[SevenNet-l3i5 (machine-learned potential)] Cs2SiCl2F4 [#139] (remark: doubtful: it relaxed to a cell whose proportions differ from the given one's by over 8%): shear modulus (VRH average) = 5.49 GPa, E_VRH = 14.18 GPa, highest Γ-point phonon frequency of the simulation cell = 711.1 1/cm, mixing energy relative to Cs2SiF6 and Cs2SiCl6 in the Fm-3m structure = 2.542 meV/atom, Poisson's ratio (Hill) = 0.292, polycrystalline P-wave velocity = 2.393 km/s
[HSE06@PBE] wurtzite gallium mononitride: calculated max. energy gap near EF = 2.909 eV, calculated HOMO-LUMO gap = 2.909 eV; vs expt.: band gap = 3.36 eV (hexagonal, 300 K)
[DFT-PBE] ordered InAs0.5Sb0.5 [#156], neutral indium vacancy (V(In)) (next to 1 As and 3 Sb), supercell of 36 atoms: calculated HOMO-LUMO gap = 0.000 eV
[DFT-PBE] rock-salt TiN [Fm-3m], (110) surface, 8.9 Å film (remark: doubtful: it includes the strain energy of another functional's geometry): surface energy σ = 2.60 J/m2
[PBE+D3(BJ)+U] GeCu2O4 [#70]: calculated HOMO-LUMO gap = 1.191 eV
[DFT-PBEsol] ordered Mg0.25Zn0.75O(11-20) surface [#160], 4.8 Å slab: mean nearest-neighbour (NN) spacing = 1.883 Å, film thickness (nucleus to nucleus) = 3.254 Å, minimum distance between any two atoms = 1.836 Å
[DFT-PBEsol] ordered Ta0.5Nb0.5P [#7] (remark: doubtful): shear modulus (VRH average) = 117.4 GPa, E_VRH = 297.0 GPa, Poisson's ratio (Hill) = 0.265, polycrystalline P-wave velocity = 6.396 km/s, shear sound speed (polycrystalline) = 3.615 km/s, Debye temperature from elastic constants = 479.9 K
[DFT-r2SCAN] Lu5Sc3Te [P-62m]: density ρ = 7.771 g/cc, mean nearest-neighbour (NN) spacing = 3.160 Å, lattice constant a = 8.812 Å, unit cell dimension c = 3.613 Å, average distance from Lu to its 11 nearest neighbors = 3.356 Å, average distance from Sc to its 11 nearest neighbors = 3.417 Å